Simulation summary

[vdW-DF3-opt2] Co₂HfSi₂ (I4/mmm, tetragonal): electronic density of states near the Fermi level (within about 0.2 eV) = 0.538 states/eV per atom
[B3LYP] hexagonal diamond Si, -3% isotropic strain within the (10-10) plane (remark: doubtful: the step to a band edge, which was taken from another method's bands, may not hold here): calculated min. direct gap = 1.844 eV; vs experimental value: unstrained Si (Fd-3m): smallest direct gap 3.4 eV (298 K, at Γ)
[DFT (r2SCAN)] InHfSb (P4/nmm, tetragonal): lowest Γ-point phonon frequency excluding acoustic modes (imaginary reported as negative) = 55.92 1/cm
[DFT (r2SCAN)] MoWFe₆Si₄ (I4/mmm, tetragonal): calculated density = 9.127 g/cm³, average nearest-neighbor distance ⟨d_NN⟩ = 2.381 Å, unit-cell parameter a = 3.841 Å, cell length c = 17.94 Å, average distance between W and its 12 nearest neighbours = 2.654 Å, average distance between Mo and its 12 nearest neighbours = 2.654 Å
[r²SCAN+D3(BJ)-ATM] CdBi₂HfO₆ (R3, rhombohedral): V/N = 14.5 Å^3/atom
[DFT (PBEsol)] WCu₅ (P-62m, hexagonal), in the WRu₅ lattice: electronic density of states near the Fermi level (within about 0.2 eV) = 0.431 states/eV per atom, direction-averaged ω_p = 2.604 eV, unscreened plasma energy in the basal plane = 2.467 eV, direction-averaged ρλ = 23.04 10⁻¹⁶ Ω m², ab-plane ρ × λ = 28.32 10⁻¹⁶ Ω m², ρλ along the c-axis = 16.78 10⁻¹⁶ Ω m²
[vdW-DF2] Ru₂RhNiAl₄ (Pmm2, orthorhombic), [100] axis strained uniaxially by -3%: V/N = 13.7 Å^3/atom
[vdW-DF-cx] AgLiMgO₂ (C2/m, monoclinic) (remark: doubtful): directionally averaged hole effective mass (harmonic mean) = 1.898 mₑ
[DFT (LDA)] MnNiCu₂ (I4/mmm, tetragonal): magnetization M = 1.01 Bohr magnetons per atom
[DFT (PBEsol)] CrO (P4₂/mmc, tetragonal) (remark: not the ground state): magnetization M = 1.56 Bohr magnetons per atom
[vdW-DF] BiSbSTeSe (Cm), -1% biaxial strain in the (100) plane: V/N = 33.0 Å^3/atom
[hybrid DFT (HSE06)] Cu₂TiS₃ (C2/m, monoclinic), in the Cu₂HfS₃ lattice: calculated min. direct gap = 1.514 eV
[DFT (PBEsol)] Na₂MgHgF₆ (R3, rhombohedral), [1-100] axis strained uniaxially by -1%: V/N = 13.4 Å^3/atom
[PET-OMAD-S (machine-learned potential)] RuGe₂ (C2/m, monoclinic), 5 GPa: lowest Γ-point phonon frequency excluding acoustic modes (imaginary reported as negative) = 123.6 1/cm
[DFT (r2SCAN)] Li₂CsI₃ (P-4m2, tetragonal), 4 GPa: V/N = 31.8 Å^3/atom
[HSE06+D3] HfZrBr8 (P2): V/N = 34.7 Å^3/atom
[hybrid DFT (HSE06)] Sr₂Sn₂AsP (Pm, monoclinic) (remark: doubtful): mixing energy relative to SrSnAs and SrSnP in the Cmcm structure = 12.06 meV atom⁻¹
[DFT (PBEsol)] Ba₂SeTe (P4/mmm, tetragonal): V/N = 38.6 Å^3/atom
[MACE-MPA-0 (machine-learned potential)] MgZn2In2Se6 (P1), +2% biaxial strain in the (100) plane: lowest Γ-point phonon frequency excluding acoustic modes (imaginary reported as negative) = 42.13 1/cm
[DFT (r2SCAN)] Na₄GaI₃Cl₂ (Cm, monoclinic): static k value = 11.6
[PET-MAD-S 1.6 (machine-learned potential)] BeZn₃Se₂STe (Cm, monoclinic): Hill-averaged shear modulus G_H = 33.53 GPa, isotropic Young's modulus in the Voigt–Reuss–Hill (VRH) scheme = 85.31 GPa, Poisson's ratio (Voigt–Reuss–Hill average) = 0.272, longitudinal sound velocity v_l (polycrystalline) = 4.640 km/s, transverse acoustic velocity v_T in polycrystalline form = 2.596 km/s, elastic-constant Debye temperature T_D = 307.9 K
[DFT (PBEsol)] In₄Al₂NSb₂As₃ (Pm, monoclinic): longitudinal sound velocity v_l (polycrystalline) = 4.182 km/s, transverse acoustic velocity v_T in polycrystalline form = 2.197 km/s, elastic-constant Debye temperature T_D = 247.6 K
[DFT (PBEsol)] Zn4SeTe3 (I-42m) (remark: doubtful): static k value = 11.4
[SevenNet-0+D3(BJ) (machine-learned potential)] CaTiF₅ (C2/c, monoclinic): formation energy from the elements = -3.55 eV/atom
[EAM (force field)] CoPt₈ (I4/mmm, tetragonal): V/N = 14.6 Å^3/atom
[hybrid DFT (HSE06)] Ga₅As₂Sb₃ (R-3m, rhombohedral): formation energy from the elements = 0.01 eV/atom
[PET-OMAD-S (machine-learned potential)] TaSi₃C₄ (R3m, rhombohedral) (remark: doubtful: the cell is unstable against strain in DFT): Hill-averaged shear modulus G_H = 101.4 GPa, isotropic Young's modulus in the Voigt–Reuss–Hill (VRH) scheme = 261.5 GPa, elastic stiffness constant C11 = 402.0 GPa, elastic stiffness constant C12 = 96.54 GPa, elastic stiffness constant C13 = 105.0 GPa, elastic stiffness constant C33 = 449.2 GPa
[PET-OMAD-S (machine-learned potential)] Pt2Mo-type VNi₂, -2.4% isotropic strain within the (001) plane: lowest Γ-point phonon frequency excluding acoustic modes (imaginary reported as negative) = 204.7 1/cm
[PET-MAD-S 1.6 (machine-learned potential)] CaCu2SiS4 (I-42m): Hill-averaged shear modulus G_H = 18.40 GPa, isotropic Young's modulus in the Voigt–Reuss–Hill (VRH) scheme = 50.26 GPa, elastic stiffness constant C11 = 113.4 GPa, elastic stiffness constant C12 = 68.92 GPa, elastic stiffness constant C13 = 59.72 GPa, elastic stiffness constant C33 = 53.28 GPa
[DFT (r2SCAN)] 4H-ZnS, +1.6% [0001] uniaxial strain, lateral dimensions fixed: calculated band gap = 2.64 eV; vs experimental value: unstrained ZnS (4H, P63mc): band gap 3.85 eV
[hybrid DFT (HSE06)] Ta2Pd (Fmmm): lowest Γ-point phonon frequency excluding acoustic modes (imaginary reported as negative) = 83.29 1/cm
[DFT (r2SCAN)] ZnCdP4 (Pc), +4.5% shear strain between [010] and [001]: calculated min. direct gap = 1.915 eV